When GaAlSb2 (P-4m2, no. 115) (biaxially strained by -2% in the (001) plane) is calculated with RPBE, the E(ε) − E(0) is 6.312 meV/atom and the average in-plane stress (tensile positive) is -1.643 GPa. When MgInSe2I (P2/m, no. 10) is calculated with DFT-PBE, the formation energy is -0.64 eV per atom. When NaPb (R-3m, no. 166) is calculated with DFT-r2SCAN, the computed band gap is 0.00 eV. We ran PBE+D3(BJ) on Li2AuBi (F-43m, no. 216) and found that its formation energy is -0.47 eV per atom.